| formula | space group | functional | shear modulus [GPa] | Young's modulus [GPa] | lab value |
|---|---|---|---|---|---|
| K2Sr14Ge3Te9 | P1 | r2SCAN+rVV10 | 20 | 50 | - |
| trigonal Sc₇In₂B₁₀Sb | P3m1 | DFT (r2SCAN) | 98 | 235 | - |
| monoclinic Cd₃In₂Sn₃O₁₂ | P2₁/m | DFT (r2SCAN) | 75 | 198 | - |
| monoclinic Ba₂Ca₁₃Pt₆In₃ | C2/m | DFT (r2SCAN) | 18 | 47 | - |
| Ca8LaPt6 | R-3 | r2SCAN+rVV10 | 26 | 67 | - |
| cubic Na₂HgCl₄ (sodium tetrachloromercurate) | Fd3̄m | r2SCAN+rVV10 | 5 | 15 | - |
| cubic Sc₄CO₃ | Pm3̄m | DFT (r2SCAN) | 140 | 337 | - |
| monoclinic TiTa₅Re₁₀N₂₄ | C2/m | DFT (PBEsol) | 149 | 375 | - |
| trigonal Cs₂Ba₂SrO₄ | P3m1 | r2SCAN+rVV10 | 14 | 38 | - |
| rock-salt tin monosulfide | - | r2SCAN+rVV10 | 34 | 86 | SnS (Pnma): shear modulus = 14.5 GPa (ultrasonic pulse echo), Young's modulus = 39.6 GPa (ultrasonic pulse echo) |
| monoclinic TlBa₂Ga₃Te₂Se₆ | P2/m | DFT (r2SCAN) | 14 | 36 | - |
| MoGaAl | P3212 | r2SCAN+rVV10 | 41 | 113 | - |
| Tl4Zr2Si3O12 | R-3c | DFT (r2SCAN) | 53 | 137 | - |
| AlGeS3 | R-3 | r2SCAN+rVV10 | 27 | 66 | - |
| cubic Nb₃Ir₂SnO | Fd3̄m | DFT (r2SCAN) | 87 | 232 | - |
| monoclinic Li₂Sr₄(O₂)₅ | P2₁/c | DFT (r2SCAN) | 27 | 71 | - |
| cubic Sm₅Ag₈In₃ | Pm3̄m | DFT (r2SCAN) | 14 | 40 | - |
| tetragonal NiPtSi | P4/nmm | DFT (r2SCAN) | 78 | 210 | - |
| Zr3FeAl5 | P-3m1 | DFT (r2SCAN) | 93 | 222 | - |
| trigonal CdZnHf₄N₃ | P3m1 | DFT (r2SCAN) | 82 | 211 | - |
| tetragonal Ru₂O₅ | P4₂/mnm | DFT (r2SCAN) | 27 | 70 | - |
| monoclinic FeScSi₂O₇ | C2 | r2SCAN+U | 77 | 202 | - |
| triclinic HgGe₇V₁₆O₄₈ | P1̄ | r2SCAN+U | 72 | 189 | - |
| HfSi3S8 | P21 | r2SCAN+rVV10 | 13 | 32 | - |
| La7O7(O2)4 | Cm | DFT (r2SCAN) | 39 | 103 | - |
| TiTa2Au | P4/nmm | DFT (r2SCAN) | 52 | 143 | - |
| orthorhombic HfTiNbC₃ | Imm2 | DFT (r2SCAN) | 204 | 490 | - |
| orthorhombic ZnAl₂As₂Te | Pmn2₁ | DFT (r2SCAN) | 37 | 94 | - |
| orthorhombic VMoC | Pna2₁ | DFT (r2SCAN) | 149 | 381 | - |
| hexagonal Hf₂PbB₃ | P6̄m2 | DFT (r2SCAN) | 71 | 174 | - |
| tetragonal Cu₂NiFeS₄ | P4̄2m | DFT (r2SCAN) | 28 | 76 | - |
| cubic NaMg₃AlTe₅ | P2₁3 | r2SCAN+rVV10 | 13 | 33 | - |